Calculated properties

formula	space group	case	functional	result	observed
rhombohedral SnSe$_{2}$ (tin diselenide)	No. 166	-	rev-vdW-DF2	theoretical smallest direct gap 0.675 eV	SnSe2 (CdI2 type, P-3m1): smallest direct gap 1.62 eV (single crystal, 300 K, forbidden direct transitions, optical absorption edge)
orthorhombic HfMnCoPt	No. 47	on the lattice of VMnCoPt	LDA	theoretical band gap 0.0 eV	-